First-principles data

| crystal | symmetry | case | functional | remark | result | experiment |
|---|---|---|---|---|---|---|
| S1 Se1 Sn1 | #74 | - | PBE | doubtful: it includes the strain energy of another functional's geometry | formation energy from the elements -0.3 eV per atom | - |
| θ-Al₂O₃(001) | - | 5.5 Å film | PBE | - | E_vac − E_CBM 3.5 eV | Al2O3 (phase not stated): electron affinity 1.92 eV |
| As1 P1 S3 | #14 | two-dimensional crystal, 4 layers | LDA | - | ionization energy 5.5 eV | - |
| Pd4 S1(100) | #114 | 7.8 Å film | PBE | - | E_vac − E_F 4.9 eV | - |
| NaH | Fm-3m | (001) surface, 21.5 Å film | HSE06@PBE | - | ionization energy 4.9 eV | - |
| Se2 Sn1 Zn1 | #160 | two-dimensional crystal, 2 layers | HSE03 | - | calculated lowest direct band-gap energy E_dir 1.127 eV | - |
| Ga4AsSb3 | R3m | neutral As vacancy, 32-atom cell, from the pure elements | LDA | doubtful: it includes the strain energy of another functional's geometry | energy of formation 2.7 eV | - |
| Ga1 Li1 Te2 | #160 | - | PET-OMat-S (machine-learned potential) | - | C44 6.84 GPa | - |
| AgSnSe2 | R-3m | neutral Ag-on-Sn antisite, 28-atom cell, from the pure elements | PBE | - | energy of formation 1.2 eV | - |
| In4SbAs3 | I-42m | - | PET-MAD-S 1.6 (machine-learned potential) | doubtful: the cell and its end members may not have kept one structure | enthalpy of mixing ΔH_mix from the I4̄m2 end members InSb and InAs 4.355 meV atom⁻¹ | - |
| Cu3 Ni2 | #139 | - | PBE | doubtful | near-Fermi-level density of states (DOS, window half-width ≈ 0.2 eV) 0.800 states/eV per atom | - |
| Al3InN4 | Pm-3m | - | PBE | - | density 5.314 g/cm³; average nearest-neighbor distance 2.142 angstrom; cell length a 4.285 angstrom; average distance from Al to its 6 nearest neighbors 2.142 angstrom; average distance from In to its 6 nearest neighbors 2.142 angstrom | - |
| C1 N2 Nb2 Ta1(110) | #107 | 8.8 Å film | r2SCAN | - | near-Fermi-level density of states (DOS, window half-width ≈ 0.2 eV) 0.383 states/eV per atom | - |
| Li2 Ni1 O8 W2 | #2 | neutral vacant tungsten site, 26-atom cell | MS2 | - | total magnetization of the cell 4 μB; largest single-site spin moment (m_max) 0.914 μB | - |
| In3 N4 Y1 | #221 | neutral vacant nitrogen site (next to 4 In and 2 Y), 32-atom cell, from the pure elements | PBEsol | - | energy of formation 1.3 eV | - |
| GaAlN2 | Pmn21 | (100) surface, 4.7 Å film | PBEsol | - | surface energy 2.2 J m⁻² | - |